Computed values

bare TiC(100) vs. a-HfO2, σ(OH) = 6.7 nm⁻², initial uptake of MoO2Cl2 after the inhibitor (dimethylamino)trimethylsilane (100 Pa; a full layer wherever it stays), precursor supplied at 10 Pa by transition-state theory on rev-vdW-DF2//r2SCAN+rVV10 (no better than guessing on published processes) (remark: this method missed its lab check on sticking probabilities; first steps on ideal surfaces, not a film's selectivity; one patch of a glass that a learned potential made; this approach missed its lab check on selectivity) => log₁₀ of the uptake-rate ratio of TiC(100) to HfO2 at 250 °C 5.0